At the LDA level, ZrCo$_5$ (F$\bar{4}$3m, no. 216) shows an enthalpy of formation of -0.16 eV atom⁻¹.